A bromine-on-tellurium substitution (Br<sub>Te</sub>) (next to 4 Cd) in ordered Cd<sub>0.5</sub>Zn<sub>0.5</sub>Se<sub>0.25</sub>Te<sub>0.75</sub> [P-4m2, no. 115] (1 in every 12 substituted) was studied in HSE06, where its theoretical widest gap in the density of states around E<sub>F</sub> equals 1.391 eV and its theoretical energy gap between occupied and unoccupied states equals 0.000 eV.
A bismuth-on-tin substitution (Bi<sub>Sn</sub>) in Sn<sub>6</sub>SiO<sub>8</sub> [F-43m, no. 216] (16.7% Bi doping) was studied in PBEsol, where its theoretical widest gap in the density of states around E<sub>F</sub> equals 0.603 eV and its theoretical energy gap between occupied and unoccupied states equals 0.000 eV.
Within PBEsol, an iron-on-iridium substitution (Fe<sub>Ir</sub>) in half-Heusler ZrIrAs (1 in every 8 substituted) (remark: doubtful: the moment doesn't fit the electron count, so bands are partly filled on this k-mesh) is found to have a theoretical widest gap in the density of states around E<sub>F</sub> of 0.316 eV and a theoretical energy gap between occupied and unoccupied states of 0.000 eV.
Within r2SCAN+D3(BJ), orthorhombic perovskite YGaO<sub>3</sub> is found to have a theoretical widest gap in the density of states around E<sub>F</sub> of 4.910 eV and a theoretical energy gap between occupied and unoccupied states of 4.910 eV.